TaMoN2 in P-6m2, No. 187 by PBE → density 12.05 g/cm³, mean distance to the nearest neighbour 2.199 Å, lattice constant a 2.918 Å, lattice constant c 11.40 Å, mean distance from the Ta site to its 6 nearest neighbours 2.224 Å